{"compound": "AlBaPdSr", "space_group": "R3m", "method": "HSE12s", "density of states within about 0.4 eV of the Fermi level [states/eV per atom]": 0.789}
{"compound": "AsGaIn3Sb3 (11-20)", "space_group": "R3m", "system": "4.5 Å thin film", "method": "HSE06", "theoretical smallest direct gap [eV]": 1.949}
{"compound": "Bi2Hg13Se9Te6", "space_group": "P1", "system": "two dopants in close proximity", "method": "PET-MAD-S 1.6 (machine-learned potential)", "interaction energy of the pair (negative for attraction) [eV]": 0.347}
{"compound": "ClCsI2Pb", "space_group": "Pmn2_1", "method": "r2SCAN", "volume [Å³/atom]": 42}
{"compound": "perovskite NaO3Os (001)", "system": "10.6 Å thin film", "method": "HSE06", "density of states within about 0.2 eV of the Fermi level [states/eV per atom]": 0.226}
{"compound": "Cd3Zn2S3Te2", "space_group": "Cm", "method": "vdW-DF2", "mean electron mass [m_e]": 0.07}
{"compound": "CoLaP2Pd", "space_group": "P4/nmm", "method": "HSE06", "remark": "doubtful: it includes the strain energy of another functional's geometry", "energy of formation [eV/atom]": -1.1}
{"compound": "N5Zr6", "space_group": "C2/m", "method": "PET-MAD-S 1.6 (machine-learned potential)", "shear modulus (Hill average) [GPa]": 129.7, "Young's modulus (Hill average) [GPa]": 321.4, "Poisson's ratio (Hill average)": 0.239, "longitudinal speed of sound in a polycrystal [km/s]": 7.335, "transverse speed of sound in a polycrystal [km/s]": 4.297, "elastic Debye temperature [K]": 599.2}